{"formula": "Al2O3 on gallium-terminated (001) GaSb", "case": "Sb atom (bonded to 3 Ga at 2.61 to 2.68 Å; 2.1 Å into the GaSb from the interface) in a stack", "xc": "r²SCAN ΔSCF on HSE06 geometries", "remark": "atoms' shifts narrowly missed their lab check; one small model of the interface", "E_B − ⟨E_B⟩ for Sb 3d (average taken inside the GaSb) [eV]": -0.52}
{"formula": "Si", "case": "substitutional Te dopant neighboring a substitutional Sb dopant, charge +1, atom: Sb with 3 Si at 2.55 Å and 1 Te at 3.27 Å, part of the defect", "xc": "HSE06 ΔSCF on r²SCAN geometries", "remark": "such values missed their lab check, which had only other elements; one k-point can split like atoms by about 0.3 eV", "Sb 3d XPS chemical shift vs. Sb on the Si site (q = +1) [eV]": -0.93}
{"formula": "zinc-blende BAs", "case": "B-site Sb, charge 0, atom: Sb with 4 As at 2.51 to 2.66 Å, part of the defect", "xc": "r²SCAN ΔSCF", "remark": "such values missed their lab check, which had only other elements", "Sb 3d XPS chemical shift vs. Sb on the B site (q = +2) [eV]": -1.88, "Sb 3d initial-state CLS vs. Sb_B (q = +2) [eV]": -1.83, "final-state screening term in ΔE_B(Sb 3d) relative to Sb_B(q = +2) [eV]": -0.05}
{"formula": "Si2N2O", "sg": "Cmc21", "case": "Si-site Sb, charge -1, atom: Sb with 1 O at 2.07 Å and 3 N at 2.07 to 2.17 Å, part of the defect", "xc": "HSE06 ΔSCF on r²SCAN geometries", "remark": "such values missed their lab check, which had only other elements", "Sb 3d XPS chemical shift vs. Sb on the Si site (q = +1) [eV]": -3.66}
{"formula": "beta-Si3N4", "case": "Si-site Sb, charge -1, atom: Sb with 4 N at 2.04 to 2.53 Å, part of the defect", "xc": "PBEsol ΔSCF on r²SCAN geometries", "remark": "such values missed their lab check, which had only other elements", "Sb 3d XPS chemical shift vs. Sb on the Si site (q = +1) [eV]": -2.47}
{"formula": "zinc-blende SiGe", "sg": "F-43m", "case": "Si-site Sb neighboring Si-site Ga, an ordered alloy, charge 0, atom: Sb with 4 Ge at 2.61 to 2.62 Å, part of the defect", "xc": "r²SCAN ΔSCF", "remark": "such values missed their lab check, which had only other elements; one k-point can split like atoms by about 0.3 eV", "Sb 3d XPS chemical shift vs. Sb on the Si site (q = +1) [eV]": -0.30, "Sb 3d initial-state CLS vs. Sb_Si (q = +1) [eV]": -0.30, "final-state screening term in ΔE_B(Sb 3d) relative to Sb_Si(q = +1) [eV]": 0.00}